## Mo3VTe8 in P-6m2, #187, neutral Te vacancy defect (Va_Te) (site 3 of 4), 36-atom cell
r2SCAN+rVV10 results
total magnetic moment per cell: 5.059 μ_B
largest on-site spin moment: 1.254 μ_B